Calculated properties

We ran r2SCAN+U on triclinic Ni<sub>4</sub>OF<sub>6</sub> (space group P-1) and found that its theoretical density is 4.97 g/cm³.